wurtzite GaN, Ga vacancy (V(Ga)), charge -1, spin 1, about Cs symmetry, nucleus: Ga with 4 N at 1.86 to 1.98 Å, 3.85 Å from the atom with the most spin, mean of 2 alike / HSE (remark: the isotropic part lacks core polarization) / gallium-69 hyperfine parameter along the principal axis of weakest coupling: -4.10 MHz / ⁶⁹Ga principal hyperfine coupling constant (second largest in magnitude): -4.86 MHz / ⁶⁹Ga principal hyperfine coupling constant (largest in magnitude): -5.29 MHz
zinc-blende GaAs (F-43m), vacancy–H complex (V(Ga)–H(i)), charge 0, spin 1, about Cs symmetry, nucleus: Ga with 4 As at 2.44 to 2.47 Å, 2.44 Å from the atom with the most spin, mean of 2 alike / HSE (remark: the ground state is unsure; the isotropic part lacks core polarization) / gallium-69 hyperfine parameter along the principal axis of weakest coupling: -24.3 MHz / ⁶⁹Ga principal hyperfine coupling constant (second largest in magnitude): -28.7 MHz / ⁶⁹Ga principal hyperfine coupling constant (largest in magnitude): -30.3 MHz
InGaZnO4 (P2/m), Al on Ga's site next to a vacancy of Ga, Ga and Zn ordered in rows, charge -2, spin 1/2, about Cs symmetry, nucleus: Ga with 4 O at 1.80 to 1.94 Å, 4.09 Å from the atom with the most spin, mean of 2 alike / HSE (remark: the isotropic part lacks core polarization) / gallium-69 hyperfine parameter along the principal axis of weakest coupling: -2.20 MHz / ⁶⁹Ga principal hyperfine coupling constant (second largest in magnitude): -2.63 MHz / ⁶⁹Ga principal hyperfine coupling constant (largest in magnitude): -2.96 MHz
zinc-blende GaP (F-43m), Ga self-interstitial (Ga(i)), charge +2, spin 1/2, about Td symmetry, nucleus: Ga with 4 P at 2.33 to 2.47 Å and 1 Ga at 2.87 Å, 2.87 Å from the atom with the most spin, mean of 6 alike / HSE (remark: the isotropic part lacks core polarization) / gallium-69 hyperfine parameter along the principal axis of weakest coupling: 125 MHz / ⁶⁹Ga principal hyperfine coupling constant (second largest in magnitude): 127 MHz / ⁶⁹Ga principal hyperfine coupling constant (largest in magnitude): 136 MHz